Computed values

When the reaction Hf* + 4 Cl* + HI(g) → Hf vacancy + HfCl3I(g) + HCl(g) at a top Hf atom (originally bonded to 4 O and 3 Cl) on chlorinated monoclinic HfO2(-111), with 9.2 Cl per nm² (1.31 nm² cell) is calculated with HSE06-D3(BJ)//r²SCAN+rVV10 (remark: r2SCAN+rVV10 missed its lab check on which materials etch; includes the strain of a crowded layer; may include a rearrangement of the surface), the overall reaction energy per atom removed is 1.97 eV.
We ran ωB97M-V//r²SCAN+rVV10 on the etch reaction NiCl2(s) + 2 Hhfac(g) → Ni(hfac)2(g) + 2 HCl(g) of bulk solid phase of NiCl₂ (R-3m) (remark: only r2SCAN+rVV10 has a lab check's verdict; a structure isn't fully relaxed; another spin state is close in energy) and found that its overall reaction energy per atom removed is 1.99 eV.
We ran rev-vdW-DF2//r²SCAN+rVV10 on the reaction Sn* + 4 Hhfac(g) → Sn vacancy holding 4 H + Sn(hfac)4(g) at a top Sn atom (originally bonded to 5 O) on bare rutile SnO2(110) (1.29 nm² cell) (remark: r2SCAN+rVV10 missed its lab check on which materials etch; sensitive to the slab's thickness) and found that its overall reaction energy per atom removed is -1.47 eV.
When the reaction Ga* + 3 F* + NH3(g) → Ga vacancy + GaF3(NH3)(g) at a top Ga atom (originally bonded to 3 F and 2 O) on F-terminated β-Ga₂O₃(010) (11.6 F/nm²) (1.37 nm² cell) is calculated with rev-vdW-DF2//r²SCAN+rVV10 (remark: not checked against measurements; the surface is metastable, as it has a lower form), the overall reaction energy per atom removed is 2.44 eV.
We ran r²SCAN+rVV10 on the reaction In* + 3 F* + Ga(NMe2)3(g) → In vacancy + InF2(NMe2)(g) + GaF(NMe2)2(g) at a top In atom (originally bonded to 3 O and 3 F) on fluorinated (111) facet of bixbyite In₂O₃ carrying 3.4 F per square nanometre (1.78 nm² cell) (remark: this method missed its lab check on which materials etch) and found that its overall reaction energy per atom removed is 6.29 eV.
We ran rev-vdW-DF2//r²SCAN+rVV10 on the reaction Mg* + 2 Cl* + HCOOH(g) → Mg vacancy + MgCl(HCOO)(g) + HCl(g) at a top Mg atom (originally bonded to 5 Cl) on MgCl₂ (10-14) surface (1.56 nm² cell) (remark: r2SCAN+rVV10 missed its lab check on which materials etch) and found that its overall reaction energy per atom removed is 2.84 eV.
We ran rev-vdW-DF2//r²SCAN+rVV10 on the reaction Zr* + 4 F* + 3 SiH4(g) → Zr vacancy + ZrH3F(g) + 3 SiH3F(g) at a top Zr atom (originally bonded to 6 F) on (100)-oriented β-ZrF₄ surface (1.54 nm² cell) (remark: r2SCAN+rVV10 missed its lab check on which materials etch) and found that its overall reaction energy per atom removed is 6.26 eV.
When the etch reaction HfO2(s) + 4 CH3OH(g) → Hf(OCH3)4(g) + 2 H2O(g) of bulk solid phase of HfO₂ (P21/c) is calculated with RPBE//r²SCAN+rVV10 (remark: only r2SCAN+rVV10 has a lab check's verdict), the overall reaction energy per atom removed is 0.69 eV.
When the reaction Hf* + 4 F* + 2 Sn(acac)2(g) → Hf vacancy + HfF2(acac)2(g) + 2 SnF(acac)(g) at a top Hf atom (originally bonded to 6 F) on amorphous-phase HfF₄ (1.39 nm² cell) is calculated with rev-vdW-DF2//r²SCAN+rVV10 (remark: r2SCAN+rVV10 missed its lab check on which materials etch; one site of one small amorphous model), the overall reaction energy per atom removed is 1.35 eV.
When the reaction La* + 3 F* + Zn(C2H5)2(g) → La vacancy + LaF2(C2H5)(g) + ZnF(C2H5)(g) at a top La atom (originally bonded to 9 F) on LaF3(0001) (1.33 nm² cell) is calculated with HSE06-D3(BJ)//r²SCAN+rVV10 (remark: r2SCAN+rVV10 missed its lab check on which materials etch), the overall reaction energy per atom removed is 7.34 eV.
We ran rev-vdW-DF2//r²SCAN+rVV10 on the reaction Zr* + 4 F* + 4 Al(CH3)3(g) → Zr vacancy + Zr(CH3)4(g) + 4 AlF(CH3)2(g) at a top Zr atom (originally bonded to 6 F) on (-111)-oriented β-ZrF₄ surface (1.80 nm² cell) (remark: r2SCAN+rVV10 missed its lab check on which materials etch) and found that its overall reaction energy per atom removed is 3.43 eV.
We ran ωB97M-V//r²SCAN+rVV10 on the etch reaction AlF3(s) + 2 H2(g) → AlH2F(g) + 2 HF(g) of bulk solid phase of AlF₃ (R-3c) (remark: only r2SCAN+rVV10 has a lab check's verdict) and found that its overall reaction energy per atom removed is 6.51 eV.
We ran RPBE//r²SCAN+rVV10 on the etch reaction InF3(s) + PMe3(g) → InF3(PMe3)(g) of bulk solid phase of InF₃ (R-3c) (remark: only r2SCAN+rVV10 has a lab check's verdict) and found that its overall reaction energy per atom removed is 0.64 eV.
We ran HSE06-D3(BJ)//r²SCAN+rVV10 on the etch reaction MgO(s) + 2 HCl(g) + PMe3(g) → MgCl2(PMe3)(g) + H2O(g) of bulk solid phase of MgO (Fm-3m) (remark: only r2SCAN+rVV10 has a lab check's verdict) and found that its overall reaction energy per atom removed is 0.42 eV.
We ran rev-vdW-DF2//r²SCAN+rVV10 on the reaction Zn* + 2 HCl(g) + NMe3(g) → Zn vacancy holding 2 H + ZnCl2(NMe3)(g) at a top Zn atom (originally bonded to 3 O) on clean wurtzite ZnO(10-10) surface (1.34 nm² cell) (remark: not checked against measurements) and found that its overall reaction energy per atom removed is -2.21 eV.
When the reaction Al* + 3 F* + 2 H2(g) → Al vacancy + AlH2F(g) + 2 HF(g) at a top Al atom (originally bonded to 3 O and 3 F) on fluorinated (0001)-oriented alpha-phase Al₂O₃, fluorine areal density 15.3×10¹⁴ cm⁻² (1.37 nm² cell) is calculated with HSE06-D3(BJ)//r²SCAN+rVV10 (remark: r2SCAN+rVV10 missed its lab check on which materials etch), the overall reaction energy per atom removed is 7.71 eV.